TiO2 in its anatase form, (001) film at +3% biaxial strain, space group P41212, the ideal anatase cell's axes a ≤ b
functional: PBEsol on r2SCAN+rVV10 geometries
remark: not checked against measurements
average Born effective charge of Ti along the a axis: 6.25 e
mean Ti BEC along b: 6.25 e
average Born effective charge of Ti along the c axis: 5.89 e
average Born effective charge of O along the a axis: -3.13 e
mean O BEC along b: -3.13 e
average Born effective charge of O along the c axis: -2.94 e